Computed values

Q: What does DFT (r2SCAN) give for MnFe (No. 123)?
A: The Fe local moment is 2.72 μB.

Q: What does DFT (r2SCAN) give for Nb2Ge (Pnma)?
A: The ε$_1$ at 633 nm is 2.7 and the ε″(633 nm) is 26.

Task: estimate the DFT (r2SCAN) result for DyPdGa2 (Cmcm).
Answer: electron occupation of the 5d subshell per dysprosium atom 2.1, occupied Dy 5d band centre relative to E$_F$ -2.56 eV, electron occupation of the 4d subshell per palladium atom 9.2, occupied Pd 4d band centre relative to E$_F$ -3.52 eV, electron occupation of the 4s subshell per gallium atom 1.1 and occupied Ga 4s band centre relative to E$_F$ -6.70 eV

Q: What does DFT (r2SCAN) give for LaMgCuGe2 (I-4m2)?
A: The nearest-neighbour spacing d(Ge–Ge) is 2.52 Å, the minimum copper–germanium bond distance d$_{min}$ is 2.60 Å, the minimum magnesium–germanium bond distance d$_{min}$ is 2.60 Å and the minimum lanthanum–germanium bond distance d$_{min}$ is 3.28 Å.

Task: estimate the DFT (r2SCAN) result for La$_3$N$_2$S (No. 164).
Answer: dip position in the reflection spectrum 680 nm and reflectivity at the dip wavelength 6 %

Q: What does r2SCAN+rVV10 give for Na$_3$Sc$_2$PuTe$_6$ (No. 12)?
A: The mean energy of the filled tellurium 5s states measured from the valence band edge is -10.62 eV, the electron occupation of the 5p subshell per tellurium atom is 4.8 and the mean energy of the filled tellurium 5p states measured from the valence band edge is -2.21 eV.

Task: estimate the DFT (r2SCAN) result for Y$_4$Ni$_3$Ge$_8$ (No. 25).
Answer: imaginary part of the interband dielectric function at 3 eV 14 and imaginary part of the interband dielectric function at 5 eV 10

Q: What does DFT (r2SCAN) give for CaMgB2O5 (P21/c)?
A: The hole mass 23° off the ab-plane normal is 3.8 mₑ, the m*$_h$ (∥ [10−1]) is 5.6 mₑ and the effective mass of holes in the b direction is 36 mₑ.

Task: estimate the r2SCAN+rVV10 result for CoCrSe$_4$ (No. 12).
Answer: magnetic moment per atom 0.41 Bohr magnetons per atom

Q: What does hybrid DFT (HSE06) give for CaMgSe$_2$ (No. 63)?
A: The calculated E$_g$ (direct) is 3.19 eV and the calculated energy gap including spin-orbit interaction is 3.14 eV.

Q: What does DFT (r2SCAN) give for Pd5Pt2 (C2/m)?
A: The shear modulus is 58.1 GPa, the elastic modulus (E) is 159 GPa, the Poisson's ratio is 0.37, the crystal density is 14.5 g/cm^3, the hydrostatic bulk modulus is 202 GPa and the elastic anisotropy (universal index) is 1.5.

Q: What does r2SCAN+rVV10 give for CsBiGeS4 (P21/c)?
A: The magnitude of C$_Q$(Bi) is 104 MHz, the highest nuclear quadrupole resonance frequency of bismuth is 17.0 MHz, the electric field gradient V$_{zz}$ at Ge is -2.69 ×10²¹ V/m², the EFG asymmetry parameter η at the Ge site is 0.98, the magnitude of C$_Q$(Ge) is 12.7 MHz and the highest nuclear quadrupole resonance frequency of germanium is 1.95 MHz.

Q: What does DFT (r2SCAN) give for Ru$_3$Sn$_2$S$_2$ (No. 166)?
A: The largest on-site spin moment (sphere-integrated) is 0.43 μB.

Q: What does r2SCAN+rVV10 give for SnIr$_2$Te$_6$ (No. 12)?
A: The average partial charge on tin by Bader partitioning is 0.70 e, the average partial charge on iridium by Bader partitioning is -0.39 e and the average partial charge on tellurium by Bader partitioning is 0.01 e.

Q: What does r2SCAN+rVV10 give for KZnInCl$_4$ (No. 11)?
A: The elastic stiffness C11 is 25.2 GPa, the elastic stiffness C12 is 8.5 GPa, the elastic stiffness C13 is 14.6 GPa, the elastic stiffness C22 is 31.8 GPa, the elastic stiffness C23 is 9.6 GPa and the elastic stiffness C33 is 34.1 GPa.

Task: estimate the DFT (r2SCAN) result for AuIn$_8$Sn$_2$ (No. 12).
Answer: unscreened plasma energy of the conduction electrons 6.39 eV, smallest principal Drude plasma energy ħω_p 5.34 eV, lowest plasmon energy 11.42 eV, −ε$_1$/ε$_2$ at 633 nm 1.4, solar absorptance α$_s$ (opaque) 16 % and daylight transmittance of a 10 nm film 14 %

Task: estimate the r2SCAN shifted to the HSE06 gap result for K2UO4 (Pbam).
Answer: RI at 589 nm (along a) 1.75, RI at 589 nm (along b) 1.85 and refractive index n$_c$ at 589 nm 1.95

Task: estimate the DFT (r2SCAN) result for NbGaAl (No. 63).
Answer: mean interband ε″ (800–2500 nm) 22

Q: What does DFT (r2SCAN) give for YBi(PO$_4$)$_2$ (No. 119)?
A: The electron density-of-states effective mass is 2.7 mₑ, the conduction-band effective DOS at room temperature is 1.1e+20 cm^-3, the gap to the next-higher conduction band is 0.23 eV, the hole effective mass m$_h$* is 0.97 mₑ, the valence-band density-of-states effective mass is 2.3 mₑ and the effective DOS N$_v$ (T = 300 K) is 8.8e+19 cm^-3.

Task: estimate the r2SCAN+rVV10 result for CsCeVS4 (P21/m).
Answer: a-axis hole mass m$_h$,a 0.67 mₑ and effective mass of holes in the b direction 17 mₑ

Task: estimate the DFT (r2SCAN) result for Ag$_2$Au$_8$Zn$_3$ (No. 65).
Answer: volume per atom 18.1 A^3/atom

Q: What does r2SCAN+U give for Fe$_2$GeO$_5$ (No. 2)?
A: The electron occupation of the 2p subshell per oxygen atom is 5.1 and the mean energy of the filled oxygen 2p states measured from the valence band edge is -3.07 eV.

Q: What does DFT (r2SCAN) give for La$_2$RuAu (No. 123)?
A: The optical absorption per unit volume of a small spherical particle in water between 400 and 700 nm is 14 μm²/μm³ and the optical absorption per unit volume of a small spherical particle in water between 700 and 1350 nm is 5.7 μm²/μm³.

Q: What does r2SCAN+U+rVV10 give for K$_2$AgCu$_2$Cl$_6$ (No. 12)?
A: The minimum copper–chlorine bond distance d$_{min}$ is 2.19 Å, the minimum silver–chlorine bond distance d$_{min}$ is 2.51 Å and the minimum potassium–chlorine bond distance d$_{min}$ is 3.11 Å.

Task: estimate the r2SCAN+rVV10 result for U(C$_2$O$_4$)$_2$·2H$_2$O (No. 15).
Answer: electron occupation of the 6d subshell per uranium atom 1.4, mean energy of the filled uranium 6d states measured from the valence band edge -6.16 eV, electron occupation of the 5f subshell per uranium atom 2.6, mean energy of the filled uranium 5f states measured from the valence band edge -0.77 eV, electron occupation of the 1s subshell per hydrogen atom 0.4 and mean energy of the filled hydrogen 1s states measured from the valence band edge -8.28 eV

Q: What does DFT (r2SCAN) give for Mg2Cu6Al5 (Pm-3)?
A: The electric field gradient V$_{zz}$ at Mg is -1.49 ×10²¹ V/m², the EFG asymmetry parameter η at the Mg site is 0.25, the magnitude of C$_Q$(Mg) is 7.17 MHz and the highest nuclear quadrupole resonance frequency of magnesium is 2.13 MHz.

Q: What does hybrid DFT (HSE06) give for RuSeS (Pmn21)?
A: The calculated electronic band gap is 1.53 eV.

Q: What does r2SCAN+U give for BaCuAs2O7 (P21/c)?
A: The average partial charge on barium by Bader partitioning is 1.70 e, the average partial charge on copper by Bader partitioning is 1.28 e, the average partial charge on arsenic by Bader partitioning is 2.82 e and the average partial charge on oxygen by Bader partitioning is -1.23 e.

Q: What does DFT (r2SCAN) give for Ba2Pt6ZnB (R-3m)?
A: The elastic stiffness C11 is 125 GPa, the elastic stiffness C12 is 72.8 GPa, the elastic stiffness C13 is 117 GPa, the elastic stiffness C33 is 145 GPa, the elastic stiffness C44 is 38.9 GPa and the elastic stiffness C14 is -9.9 GPa.

Q: What does DFT (r2SCAN) give for MnPt$_9$In$_2$ (No. 123)?
A: The Mn local moment is 4.07 μB.

Task: estimate the DFT (r2SCAN) result for Y$_6$C$_2$TeSe$_3$ (No. 12).
Answer: ε$_1$ at 633 nm 6.9 and ε″(633 nm) 4.5

Task: estimate the DFT (r2SCAN) result for Ac$_2$CuOsO$_8$ (No. 2).
Answer: minimum osmium–oxygen bond distance d$_{min}$ 1.82 Å, minimum copper–oxygen bond distance d$_{min}$ 1.87 Å and minimum actinium–oxygen bond distance d$_{min}$ 2.47 Å